Simulation summary

With HSE06+SOC, we obtain for electron transport in InBi2AgS5 (Cmc21) a peak τ-scaled power factor σS²/τ at room temperature of 5.2 ×10¹⁰ W/(m K² s), a peak τ-scaled power factor σS²/τ at 600 K of 14 ×10¹⁰ W/(m K² s) and a peak τ-scaled power factor σS²/τ at 900 K of 21 ×10¹⁰ W/(m K² s).